Computed values

Crystal & Space group & Case & Theory & Specific surface energy [J m-2] & lab value \\
\hline
ordered Cd0.2Zn0.8S0.8Se0.2 (11-20) surface & R3m, no. 160 & 3.9 Å thick film & PET-OMAD-S (machine-learned potential) & 0.32 & - \\
ZB InP (110) surface & - & 10.5 Å thick film & SevenNet-0+D3(BJ) (machine-learned potential) & 0.75 & surface energy 0.86 J/m² ((110) face, fracture surface energy) \\
Zr3CN2 (010) surface & Immm, no. 71 & 4.6 Å thick film & PET-MAD-S 1.6 (machine-learned potential) & 1.81 & - \\
Al2CS & R3m & (11-20) surface, 3.5 Å film & GGA-PBE & 0.67 & - \\